Computed values

Crystal	Space group	Case	Functional	Result
tetragonal C4 Hf1 Mg1 Os2	#99	-	DFT (r2SCAN)	DOS near EF (about ±0.4 eV) 0.452 states/eV per atom
bcc V	-	neutral vanadium vacancy, 32-site supercell	DFT (PBE)	DOS near EF (about ±0.4 eV) 1.474 states/eV per atom
cubic Cu1 Mg3 O4	#221	neutral oxygen monovacancy (next to 6 Mg), 32-site supercell	SCAN	DOS near EF (about ±0.4 eV) 0.261 states/eV per atom
rhombohedral Co1 Fe1 Si4	#166	zinc on the iron site, 1 of 4 replaced	DFT-LDA	DOS near EF (about ±0.4 eV) 0.452 states/eV per atom
rhombohedral Ba1 Hf3 O6	#160	-	DFT (PBEsol)	DOS near EF (about ±0.4 eV) 0.433 states/eV per atom
rhombohedral Al1 In1 P1 Sb1	#160	neutral aluminum on the antimony site, 28-site supercell	rSCAN	DOS near EF (about ±0.4 eV) 0.295 states/eV per atom
tetragonal Al5 Ta1 Ti2	#123	neutral tantalum monovacancy, 32-site supercell	DFT (PBE)	DOS near EF (about ±0.4 eV) 0.595 states/eV per atom
Sc3InAl2Sb6	P4mm	-	DFT (PBE)	DOS near EF (about ±0.4 eV) 0.436 states/eV per atom
tetragonal Nb2 W3	#139	neutral tungsten monovacancy (next to 4 Nb and 4 W), 25-site supercell	DFT-LDA	DOS near EF (about ±0.4 eV) 0.686 states/eV per atom
Hf3ScGa2Al2	C2/m	-	DFT (PBE)	DOS near EF (about ±0.4 eV) 0.758 states/eV per atom; E_mix (ref. Sc2GaAl and Hf2GaAl, both Cmmm) 17.74 meV/atom
WHfO4	Pmn21	-	DFT (r2SCAN)	DOS near EF (about ±0.4 eV) 0.346 states/eV per atom
hexagonal C12 Cd1 Li1	#191	mercury on the cadmium site, 1 of 4 replaced	GFN1-xTB (tight binding)	DOS near EF (about ±0.4 eV) 0.111 states/eV per atom